First-principles data

Within Boltzmann equation in r2SCAN, with Ca's mass set to 137.3, Ca4RuO6 (R-3c) (temperature: 300, mass of: Ca, mass: 137.3) (remark: without scattering by spins) is found to have a directionally averaged κL at room temperature from the r2SCAN phonon BTE with one element's mass altered of 3.80 W/m·K, a lattice thermal conductivity along the most conductive direction at room temperature (BTE, r2SCAN, atomic mass of one element changed) of 4.78 W/m·K, a lowest directional κL at room temperature (r2SCAN, phonon BTE, mass of one element altered) of 3.31 W/m·K, a ratio of κph along the most conductive direction to that along the least conductive at room temperature with one element assigned a different mass (Boltzmann transport, r²SCAN meta-GGA) of 1.44, an isotopically pure average lattice thermal conductivity at room temperature (r2SCAN, BTE, one element's mass changed) of 3.84 W/m·K and a κL along a at room temperature (BTE, r2SCAN, one element's mass modified) of 3.31 W/m·K.

Within Boltzmann equation in r2SCAN+rVV10, with Cd's mass set to 65.4, orthorhombic ordered Mg₀.₄Cd₀.₂Zn₀.₄Se (Imm2, No. 44) (temperature: 300, mass of: Cd, mass: 65.4) is found to have a directionally averaged κL at room temperature from the r2SCAN phonon BTE with one element's mass altered of 8.27 W/m·K, a lattice thermal conductivity along the most conductive direction at room temperature (BTE, r2SCAN, atomic mass of one element changed) of 9.83 W/m·K, a lowest directional κL at room temperature (r2SCAN, phonon BTE, mass of one element altered) of 6.66 W/m·K, a ratio of κph along the most conductive direction to that along the least conductive at room temperature with one element assigned a different mass (Boltzmann transport, r²SCAN meta-GGA) of 1.48, an isotopically pure average lattice thermal conductivity at room temperature (r2SCAN, BTE, one element's mass changed) of 8.54 W/m·K and a r²SCAN BTE mode-averaged phonon linewidth normalized by frequency at room temperature with mass substitution on one element of 1.08 %.

Within Boltzmann equation in r2SCAN, with O's mass set to 79, tetragonal zinc beryllium oxide (Zn₃BeO₄) (I4̄2m, No. 121) (temperature: 300, mass of: O, mass: 79.0) is found to have a directionally averaged κL at room temperature from the r2SCAN phonon BTE with one element's mass altered of 22.07 W/m·K, a lattice thermal conductivity along the most conductive direction at room temperature (BTE, r2SCAN, atomic mass of one element changed) of 23.00 W/m·K, a lowest directional κL at room temperature (r2SCAN, phonon BTE, mass of one element altered) of 20.21 W/m·K, a ratio of κph along the most conductive direction to that along the least conductive at room temperature with one element assigned a different mass (Boltzmann transport, r²SCAN meta-GGA) of 1.14, an isotopically pure average lattice thermal conductivity at room temperature (r2SCAN, BTE, one element's mass changed) of 22.68 W/m·K and a r²SCAN BTE mode-averaged phonon linewidth normalized by frequency at room temperature with mass substitution on one element of 0.55 %.

Within Boltzmann equation in r2SCAN, with O's mass set to 4, thortveitite-type indium disilicate (temperature: 300, mass of: O, mass: 4.0) is found to have a directionally averaged κL at room temperature from the r2SCAN phonon BTE with one element's mass altered of 17.26 W/m·K, a lattice thermal conductivity along the most conductive direction at room temperature (BTE, r2SCAN, atomic mass of one element changed) of 22.04 W/m·K, a lowest directional κL at room temperature (r2SCAN, phonon BTE, mass of one element altered) of 14.61 W/m·K, a ratio of κph along the most conductive direction to that along the least conductive at room temperature with one element assigned a different mass (Boltzmann transport, r²SCAN meta-GGA) of 1.51, an isotopically pure average lattice thermal conductivity at room temperature (r2SCAN, BTE, one element's mass changed) of 17.30 W/m·K and a r²SCAN BTE mode-averaged phonon linewidth normalized by frequency at room temperature with mass substitution on one element of 1.68 %.

Within Boltzmann equation in r2SCAN, with Na's mass set to 92, orthorhombic NaGe₂N₃ (Cmc2₁, No. 36) (temperature: 300, mass of: Na, mass: 92.0) is found to have a directionally averaged κL at room temperature from the r2SCAN phonon BTE with one element's mass altered of 16.93 W/m·K, a lattice thermal conductivity along the most conductive direction at room temperature (BTE, r2SCAN, atomic mass of one element changed) of 18.37 W/m·K, a lowest directional κL at room temperature (r2SCAN, phonon BTE, mass of one element altered) of 15.39 W/m·K, a ratio of κph along the most conductive direction to that along the least conductive at room temperature with one element assigned a different mass (Boltzmann transport, r²SCAN meta-GGA) of 1.19, an isotopically pure average lattice thermal conductivity at room temperature (r2SCAN, BTE, one element's mass changed) of 17.21 W/m·K and a r²SCAN BTE mode-averaged phonon linewidth normalized by frequency at room temperature with mass substitution on one element of 0.95 %.

Within Boltzmann equation in r2SCAN, with Ca's mass set to 87.6, CaBi2Ta2O9 (Cmc21) (temperature: 300, mass of: Ca, mass: 87.6) is found to have a directionally averaged κL at room temperature from the r2SCAN phonon BTE with one element's mass altered of 1.50 W/m·K, a lattice thermal conductivity along the most conductive direction at room temperature (BTE, r2SCAN, atomic mass of one element changed) of 1.88 W/m·K, a lowest directional κL at room temperature (r2SCAN, phonon BTE, mass of one element altered) of 0.82 W/m·K, a ratio of κph along the most conductive direction to that along the least conductive at room temperature with one element assigned a different mass (Boltzmann transport, r²SCAN meta-GGA) of 2.30, an isotopically pure average lattice thermal conductivity at room temperature (r2SCAN, BTE, one element's mass changed) of 1.50 W/m·K and a r²SCAN BTE mode-averaged phonon linewidth normalized by frequency at room temperature with mass substitution on one element of 4.50 %.

Within Boltzmann equation in r2SCAN, with Ba's mass set to 23, Na2BaSi2O6 (P21) (temperature: 300, mass of: Ba, mass: 23.0) is found to have a directionally averaged κL at room temperature from the r2SCAN phonon BTE with one element's mass altered of 1.73 W/m·K, a lattice thermal conductivity along the most conductive direction at room temperature (BTE, r2SCAN, atomic mass of one element changed) of 2.50 W/m·K, a lowest directional κL at room temperature (r2SCAN, phonon BTE, mass of one element altered) of 1.15 W/m·K, a ratio of κph along the most conductive direction to that along the least conductive at room temperature with one element assigned a different mass (Boltzmann transport, r²SCAN meta-GGA) of 2.18, an isotopically pure average lattice thermal conductivity at room temperature (r2SCAN, BTE, one element's mass changed) of 1.73 W/m·K and a r²SCAN BTE mode-averaged phonon linewidth normalized by frequency at room temperature with mass substitution on one element of 4.04 %.

Within Boltzmann equation in r2SCAN, with Mg's mass set to 65.4, Cu2MgSiS4 (Pmn21) (temperature: 300, mass of: Mg, mass: 65.4) is found to have a directionally averaged κL at room temperature from the r2SCAN phonon BTE with one element's mass altered of 5.05 W/m·K, a lattice thermal conductivity along the most conductive direction at room temperature (BTE, r2SCAN, atomic mass of one element changed) of 5.40 W/m·K, a lowest directional κL at room temperature (r2SCAN, phonon BTE, mass of one element altered) of 4.55 W/m·K, a ratio of κph along the most conductive direction to that along the least conductive at room temperature with one element assigned a different mass (Boltzmann transport, r²SCAN meta-GGA) of 1.19, an isotopically pure average lattice thermal conductivity at room temperature (r2SCAN, BTE, one element's mass changed) of 5.09 W/m·K and a r²SCAN BTE mode-averaged phonon linewidth normalized by frequency at room temperature with mass substitution on one element of 2.46 %.